Simulation summary

Q: What does HSE06 give for tetragonal CsCuZnSe2 (I-4m2)?
A: The calculated E_g is 2.04 eV.

Task: estimate the PBE result for tetragonal Rb3BiO4 (P-421c).
Answer: crystallographic density D_x 4.55 g cm⁻³, decomposition energy (negative if stable) 31 meV atom⁻¹ and atomization energy per atom 3.39 eV/atom